Simulation summary

Q: What does r²SCAN give for an In atom (bonded to 5 O and 1 H; to 5 O without the defect; 2.06 Å from the defect) at interstitial H (charge -1; as H on metal; nearest metals Zn at 1.6 Å, In at 2.1 Å, Ga at 2.3 Å, Ga at 2.9 Å and Ga at 3.0 Å) in InGaZnO4 (amorphous, quench rate = 270 K/ps) (remark: not checked against measurements; a learned potential made the glass; usually not the lowest form at this charge; without the cell's charged background, about 0.2 eV higher per unit of positive charge; with the core hole its sign may differ)?
A: The initial-state In 1s core-level binding energy shift relative to the In average in the defect-free film is -0.08 eV and the In 1s BE shift (initial state only, same atom, defective minus pristine) is -0.23 eV.

Q: What does r²SCAN give for an In atom (bonded to 6 O; 3.63 Å from the defect) at interstitial H (charge -1; as a hydroxyl; nearest metals Ga at 2.7 Å, In at 2.7 Å, In at 2.8 Å, In at 2.9 Å and In at 3.1 Å) in amorphous In-Ga-Zn oxide (In:Ga:Zn = 2:2:1) (remark: not checked against measurements; a learned potential made the glass; metals trap two of the electrons, and in HSE06 such forms are almost never as stable as charge +1; without the cell's charged background, about 0.2 eV higher per unit of positive charge; with the core hole its sign may differ)?
A: The initial-state In 1s core-level binding energy shift relative to the In average in the defect-free film is 0.15 eV and the In 1s BE shift (initial state only, same atom, defective minus pristine) is 0.11 eV.

Task: estimate the r²SCAN result for an In atom (bonded to 6 O; 2.68 Å from the defect) at interstitial H (charge +1; as a hydroxyl; nearest metals Zn at 2.4 Å, In at 2.6 Å, Ga at 2.6 Å, In at 2.7 Å and In at 2.8 Å) in amorphous phase of In-Ga-Zn-O with 10:1:1 cation stoichiometry (remark: not checked against measurements; a learned potential made the glass; without the cell's charged background, about 0.2 eV higher per unit of positive charge; with the core hole its sign may differ).
Answer: initial-state In 1s core-level binding energy shift relative to the In average in the defect-free film 0.13 eV and In 1s BE shift (initial state only, same atom, defective minus pristine) 0.19 eV

Task: estimate the r²SCAN result for an In atom (bonded to 5 O and 1 H; to 6 O without the defect; 2.03 Å from the defect) at an O vacancy holding one H (charge +1; as H on metal; the missing O was bonded to 3 In and 1 Ga; nearest metals Ga at 1.7 Å, In at 2.2 Å, In at 2.5 Å, Ga at 3.3 Å and In at 3.4 Å) in non-crystalline In-Ga oxide of metal composition In:Ga = 3:1 (remark: not checked against measurements; a learned potential made the glass; without the cell's charged background, about 0.2 eV higher per unit of positive charge; with the core hole its sign may differ).
Answer: initial-state In 1s core-level binding energy shift relative to the In average in the defect-free film 0.34 eV and In 1s BE shift (initial state only, same atom, defective minus pristine) 0.26 eV